Computed values

gaseous SbO⁻, triplet, anion of: antimony monoxide
functional: B2GP-PLYP-D3(BJ)//ωB97X-D3(BJ)
remark: the singlet is spin-contaminated, so the true gap is probably about twice this
singlet–triplet splitting ΔE_ST (singlet minus triplet, no ZPE): 0.22 eV

bare TiN(100), Hf(NO3)4 adsorbed, 1.16 nm² cell
functional: transition-state theory on r2SCAN+rVV10
remark: not checked against measurements; a lower, reacted state exists; the adsorbed molecule has a nearly broken bond
Arrhenius activation energy of molecular desorption at 250 °C: 5.58 eV
lg(A/s⁻¹) for desorption of the undissociated molecule, T = 250 °C: 21.4
log10 of the first-order rate constant for molecular desorption in s⁻¹ at 150 °C: -45.2
log10 of the first-order rate constant for molecular desorption in s⁻¹ at 250 °C: -32.4
log10 of the first-order rate constant for molecular desorption in s⁻¹ at 350 °C: -23.8
log10 of the first-order rate constant for molecular desorption in s⁻¹ at 450 °C: -17.6

amorphous In-Zn oxide (In:Zn = 1:2), O atom (bonded to 3 In and 1 Zn; 2.71 Å from the defect) at an O vacancy holding one H (charge +1; as H on metal; the missing O was bonded to 4 In; nearest metals In at 1.9 Å, In at 2.2 Å, In at 2.5 Å, Zn at 2.9 Å and In at 2.9 Å)
functional: r²SCAN
remark: such values missed their lab check; a learned potential made the glass
¹⁷O quadrupole coupling constant (C_Q): 2.96 MHz
EFG asymmetry parameter η: 0.56

F-Si(100) surface (2×1, 1 F on each dimer atom), etch step F2(g) → F (on a further Si and a further Si) + F (on the site's neighbour Si), with the surface's Si-Si parted (the first reaction of F2 near the C-Si back bond of (*Si)2(*SiF)CF; C in place of the reacting Si atom), A_cell = 1.18 nm²
functional: HSE06-D3(BJ)//r2SCAN+rVV10
remark: r2SCAN+rVV10 missed its lab check on barriers; another bond may react more easily
barrier height ΔE‡ above the adsorbed pre-reaction complex: 0.12 eV
relative TS energy (separated reactants = 0): 0.15 eV
reverse activation barrier: 5.97 eV
overall activation energy (maximum energy increase from any state to any subsequent state): 0.15 eV

α-Al2O3 [R-3c], P on Al's site, net spin 0 μB at charge +2 and 1 μB at charge +1
functional: r²SCAN
remark: one charge is never the lowest (negative U); such values missed their lab check
Franck–Condon shift d_FC in charge state +2, from the geometry of charge state +1: 2.54 eV
S (q = +2, from the q = +1 geometry): 40
effective phonon frequency ħΩ for charge state +2 in the +2/+1 configuration coordinate diagram: 59 meV
effective phonon frequency ħΩ for charge state +1 in the +2/+1 configuration coordinate diagram: 46 meV
emission linewidth at 0 K for hole capture by the +1 charge state: 0.75 eV

Al2SiO5 (amorphous), one H2O molecule, transition-state structure in one cell's limiting constriction, whose centre lies 1.8 Å from the nearest atom of the undistorted network, shortest contact 1.56 Å from guest H to host O
functional: r2SCAN+rVV10
remark: a learned potential made the glass; bonds of the glass change; for the intact gas, which may also react with the glass
7th highest harmonic eigenfrequency of the guest with the glass immobilised: 370 1/cm
8th highest harmonic eigenfrequency of the guest with the glass immobilised: 190 1/cm

cubic diamond (C), cadmium at a substitutional site
functional: r²SCAN
remark: the spin is unsure
unpaired electron count at charge +2: 2
unpaired electron count at charge +1: 3
unpaired electron count at charge 0: 2
unpaired electron count at charge -1: 1
unpaired electron count at charge -2: 0.0
m_loc(Cd), q = +2, PAW-sphere projection: 0.29 μ_B

the reaction CH3CH* + O* → CH2CH* + OH* on W(110)
functional: harmonic transition-state theory on r2SCAN+rVV10//rev-vdW-DF2
remark: the same calculation in rev-vdW-DF2 missed its lab check on barriers
log₁₀(k_1/s⁻¹), forward step, per site with θ = 1 for each adsorbed reactant, T = 200 °C: -1.9
log₁₀(k_1/s⁻¹), forward step, per site with θ = 1 for each adsorbed reactant, T = 300 °C: 0.7
log₁₀(k_1/s⁻¹), forward step, per site with θ = 1 for each adsorbed reactant, T = 400 °C: 2.6
log10 of the backward rate constant in site⁻¹ s⁻¹ at 300 °C and unit coverages: 4.5

the gas-phase reaction Sn(NEtMe)4 → SnH(NEtMe)3 + MeN=CHMe
functional: ωB97M-V//PBE0-D3(BJ)
remark: not checked against measurements
reaction enthalpy at 298 K: 80.0 kJ mol⁻¹
Δ_rG (298 K, 1 bar): 25 kJ mol⁻¹
Δ_rG (500 K, 1 bar): -15 kJ mol⁻¹
Δ_rG (700 K, 1 bar): -55 kJ mol⁻¹

gaseous HfCl4(thf)⁻, doublet, anion of: tetrachloro(tetrahydrofuran)hafnium
functional: ωB97X-D3(BJ)
largest ∠Cl–Hf–O: 158 deg

amorphous HfO2 with 6.7 OH per nm², reaction O-H* + HfCp(OMe)3 → O-Hf(OMe)3* + CpH (HfCp(OMe)3 = (cyclopentadienyl)trimethoxohafnium), 1.19 nm² cell, gas at 10 Pa
functional: transition-state theory on optB88-vdW//r2SCAN+rVV10
remark: r2SCAN+rVV10 missed its lab check on sticking probabilities; one patch of a glass that a learned potential made; with estimated vibrations
log₁₀ of the net reaction rate per surface site (s⁻¹) at 150 °C, side reactions ignored: 2.5
log₁₀ of the net reaction rate per surface site (s⁻¹) at 250 °C, side reactions ignored: 4.0
log₁₀ of the net reaction rate per surface site (s⁻¹) at 350 °C, side reactions ignored: 4.1
log₁₀ of the net reaction rate per surface site (s⁻¹) at 450 °C, side reactions ignored: 3.8

α-quartz SiO2 [P3221], Ge on Si's site, charge -1, spin 1/2, about C1 symmetry
functional: DD-PBE0 on HSE06 geometries
remark: a lower, rearranged state exists
N↑ − N↓ summed over all Ge atoms: 0.47 electrons
N↑ − N↓ summed over all O atoms: 0.52 electrons
N↑ − N↓ summed over all Si atoms: 0.01 electrons